Computed values

HSE06 run on 4H-SiC (P63mc), Ag on Si's site, 4H polytype, charge +1, spin 1, on the hexagonal site of Si, about C1 symmetry, nucleus: C with 4 Si at 1.87 to 1.89 Å, 2.9 Å from the atom with the most spin finished: isotropic ¹³C hyperfine coupling a = 7.57 MHz, axial ¹³C hyperfine coupling b (A∥ = a + 2b) = 2.39 MHz, net spin on the atom (in its Voronoi cell) = 0.042 electrons, net s spin on the atom (in its PAW sphere) = 0.003 electrons, net p spin on the atom (in its PAW sphere) = 0.025 electrons